Calculated properties

silver copper aluminum telluride AgCuAl2Te4 (I-4, No. 82), biaxial ε_∥ = +2%, (100) plane / PBEsol / strain energy per atom 4.206 meV per atom / average of the two in-plane principal stresses (tension taken as positive) 1.174 GPa
Ti3InN (Pm-3m) / PET-OMat-S (machine-learned potential) / lowest zone-centre optic mode frequency (negative when imaginary) 162.3 cm^-1